Computed values

CdInAsS [R3m] / r²SCAN+rVV10 and r²SCAN / largest shear thickness coupling k2: 0.6 % / largest clamped film e31f: 0.14 C/m² / largest harvesting figure: 0.2 GPa